Crystal & System & Functional & Remark & Result \\
\hline
gaseous Fe(PF3)3 & name: tris(trifluorophosphine)iron & B2GP-PLYP-D3(BJ)//ωB97X-D3(BJ) & not checked against measurements; spin-contaminated & vertical IP 8.33 eV; IP_ad 6.99 eV; vertical electron affinity 1.90 eV \\
gaseous CoF2(OH) & name: difluoro(hydroxo)cobalt & PBE0-D3(BJ)//ωB97X-D3(BJ) & not checked against measurements & vertical IP 11.79 eV; vertical electron affinity 2.67 eV; adiabatic electron affinity (AEA) 3.12 eV; vertical photodetachment energy of the anion 3.69 eV \\
gaseous SnFCl & name: chlorofluorotin & B2GP-PLYP-D3(BJ)//ωB97X-D3(BJ) & not checked against measurements & vertical IP 10.67 eV; IP_ad 10.46 eV; vertical electron affinity 1.11 eV; adiabatic electron affinity (AEA) 1.32 eV; vertical photodetachment energy of the anion 1.45 eV \\
gaseous MoCl3(NEtMe) & name: trichloro(ethylmethylamido)molybdenum & PBE0-D3(BJ)//ωB97X-D3(BJ) & not checked against measurements & vertical IP 7.79 eV; IP_ad 7.38 eV; vertical electron affinity 1.26 eV; adiabatic electron affinity (AEA) 2.03 eV; vertical photodetachment energy of the anion 2.96 eV \\